| crystal | space group | case | functional | calculated widest DOS gap near the Fermi level E_F [eV] | calculated ε(lowest unoccupied) − ε(highest occupied) [eV] |
|---|---|---|---|---|---|
| Sb3O4Cl | P2/c | neutral O vacancy (2-fold site), 32-atom cell | RS-DDH | 3.215 | 3.215 |